Compound  Space group  Case  Functional  Remark  Result
anatase TiO2  No. 141  Lu incorporated on the Ti sublattice, 1 in 10  MS1  -  net spin moment of the cell 1 μB; largest spin moment on one atom 0.133 μB
IrNi8  No. 139  neutral Ir antisite on the Ni site (next to 1 Ir and 11 Ni), 27-atom cell  r2SCAN  doubtful  net spin moment of the cell 20.98 μB